Task: estimate the DFT (PBEsol) result for PbSnSSe [P2/m] (+0.8% biaxial strain in the (010) plane).
Answer: average volume per atom 26.2 Å³ per atom

Q: What does DFT (r2SCAN) give for Cs2H2FI3 [Fmm2]?
A: The average volume per atom is 40.0 Å³ per atom.